Calculated properties

Calculations on Ar_i diffusion in TiSi2 (space group Cmcm, orthorhombic) (via a kick-out step in which Ar replaces a lattice Si atom) with r2SCAN+rVV10 on rescaled r2SCAN geometries (remark: not checked against measurements; the lowest interstitial has a host atom off its site, which may take a high barrier to reach; the small cell strains the interstitial, raising its energy; the small cell strains the saddle, raising its energy; the barrier within one plane is at rougher settings; one hop wasn't confirmed by a DFT saddle, so a barrier may be higher; a lower path may have been missed; reaching this path from the most stable site may cost more) yield an E_m in the (010) plane (w/o ZPE) of 1.04 eV and a migration energy E_m within the (010) plane including r2SCAN ZPE of 1.03 eV.